Computed values

formula	space group	system	functional	excess relaxation volume of the pair over the two separated defects combined [Å³]	max. displacement of a matrix atom [Å]	q<sub>Bader</sub>(N) [e]	shortest nitrogen-copper distance [Å]	q<sub>Bader</sub>(P) [e]	shortest phosphorus-copper distance [Å]
Cu	Fm-3m	N-P pair (interstitial N and P on Cu's site), 108-site supercell, 4.02 Å apart, sharing 1 host neighbour, N beside 6 Cu	r2SCAN	-0.3	0.16	-1.21	1.91	-0.57	2.42